Calculated properties

DFT-r2SCAN gives ZrTi5Ru6 intermetallic in Immm a shear modulus of 110 GPa, a Young's modulus of 283 GPa, a Poisson ratio of 0.29, a density of 8.69 g/cm³, a hydrostatic bulk modulus of 221 GPa and a universal anisotropy index of 0.41.
DFT-r2SCAN predicts that TaZn8 in I4/mmm has a shear modulus of 48.5 GPa, a Young's modulus of 127 GPa, a Poisson ratio of 0.31, a density of 9.01 g/cm³, a hydrostatic bulk modulus of 114 GPa and a universal anisotropy index of 0.23.